Formula; Case; Theory; Remark; Deuterium kinetic isotope effect (kH/kD) on the forward rate constant at 125 °C; Deuterium kinetic isotope effect (kH/kD) on the forward rate constant at 400 °C
host O atom near the interface of HfO2 on Si(001); 1.2 Å into the amorphous HfO2 from interface 2, the lower (001) face of Si against HfO2, total charge +1, reaction: H in a bond of the channel → H on the interface's O; r²SCAN + harmonic transition-state theory; "one path at one site in one model; the reactants have a lower arrangement; only H's modes are counted; no tunnelling; not checked against measurements"; 2.2; 1.7